Task: estimate the DFT-r2SCAN result for Hf5Ti2B2 [P21/m].
Answer: heat of formation -0.38 eV/atom

Task: estimate the DFT-r2SCAN result for the (112) surface of VMn4B3 [I4/mcm].
Answer: surface energy per unit area 2.55 J/m²

Task: estimate the r²SCAN+U result for Cu3O4Ti [C2/m].
Answer: bulk modulus B0 109 GPa

Task: estimate the DFT-r2SCAN result for Ge3O5 [P2_1/c].
Answer: heat of formation -1.67 eV/atom

Task: estimate the DFT-r2SCAN result for Ba2Mn2Ni4BeSiAs4 [I4/mmm].
Answer: highest magnetic moment on any atom 3.79 μ_B, saturation magnetization 0.00 T, Fermi-level spin polarization magnitude 0.00 % and magnetic energy difference ΔE = E_other − EFM (lowest-energy other order) -471 meV per magnetic atom

Task: estimate the r²SCAN+rVV10 result for Ag3As2 [P2/m] (spin-restricted).
Answer: heat of formation 0.05 eV/atom

Task: estimate the DFT-r2SCAN result for Fe3LuScV [Cmc2_1].
Answer: theoretical electronic band gap 0.00 eV

Q: What does r²SCAN+rVV10 give for the (010) AlCdSbSe surface [Cc]?
A: The surface energy per unit area is 0.54 J/m².